Crystal; Space group; Case; Theory; Remark; Result
ordered GaTeCl0.5Br0.5; Cm, no. 8; on the lattice of Al2Te2ClBr; LDA; -; conduction-band effective mass 0.36 m_e
Pb3HgZn3S7; R3m; on the lattice of Cd3HgZn3S7; HSE06; -; calculated lowest direct bandgap 1.429 eV
intermetallic Ti3NiRh2; P4/mmm, no. 123; -; r2SCAN; -; near-Fermi-level density of states (DOS, window half-width ≈ 0.2 eV) 1.198 states/eV per atom
Zr4Ir2Co; R-3m; -; PBEsol; -; net magnetic moment μ 0.13 μB per atom
intermetallic Nb5Ir; Cmmm, no. 65; at 4 GPa; PET-OMAD-S (machine-learned potential); -; volume 16.5 Å^3/atom
L21 Ni2CuSn; -; +0.75% uniaxial strain along [001]; PBEsol; -; "near-Fermi-level density of states (DOS, window half-width ≈ 0.2 eV) 0.537 states/eV per atom; mean magnitude of the group velocity on the Fermi surface 6.232 10⁵ m/s; strain energy 0.027 meV per atom; uniaxial stress (tension positive) 0.036 GPa"
Sc5GaTe4; I4/m; at 1 GPa; r2SCAN; -; (V − V_0)/V_0 -1.519 %
HfSn3SSe7; P3m1, no. 156; -; SevenNet-l3i5+D3(BJ) (machine-learned potential); without LO-TO splitting; highest phonon wavenumber at q = 0 (without LO–TO splitting) 295 cm⁻¹
SrCu2O3; Cmmm; -1.5% uniaxial strain along [001]; PBEsol; -; volume 12.9 Å^3/atom
intermetallic TaTiCo3Al3; Pmm2, no. 25; -; PBEsol; -; "ρ 7.550 g/cm^3; mean nearest-neighbour (NN) spacing 2.503 angstrom; a 2.865 angstrom; lattice parameter b 4.168 angstrom; cell parameter along the c axis 8.962 angstrom; mean distance between the titanium site and the 12 closest atoms 2.727 angstrom"
Ag6GeSO8; I41/amd, no. 141; +0.5% biaxial strain in the (001) plane; PBEsol; -; "strain energy 0.101 meV per atom; ⟨σ_∥⟩ (tension positive) 0.429 GPa"
Cd6S2Se3Te; Cm, no. 8; -; HSE06; -; formation energy -0.73 eV/atom